SnAg2BeS4 in No. 121 was studied in PET-OMAD-S (machine-learned potential), where its ΔE_f equals -0.43 eV/atom.
Li2SbTe in No. 38 was studied in rev-vdW-DF2, where its volume per atom equals 25.6 Å³/atom.